Computed values

When undoped Ba2InSbSe5 (orthorhombic) is measured, the band gap is 1.92 eV. At the HSE03 level, sulfur at the selenium position (next to 1 In and 2 Sb) in Ba2InSbSe5 in #4 (1 in 20) (remark: doubtful: the cells may differ in a second way, such as a distortion that only some of them made, so their differences needn't come from the stated change) shows a theoretical largest energy gap near the Fermi level of 1.246 eV and a theoretical HOMO-LUMO energy gap ΔEHL of 1.246 eV.
At the r2SCAN+SOC level, tin at the aluminum position in HfRuCoAl in #216 (1 in 8) shows an energy of substitution of 1.2 eV.
At the LDA level, a neutral Cd vacancy in MgCd3Zn2O6 in R3 (24-atom cell, from the pure elements) (remark: doubtful: it includes the strain energy of another functional's geometry) shows a defect formation energy of 5.3 eV.
According to SG4, a neutral vacant palladium site (site 1 of 6) in Pd15AuIn4 in #123 (40-atom cell) has a density of states within about 0.4 eV of the Fermi energy of 0.816 states/eV per atom.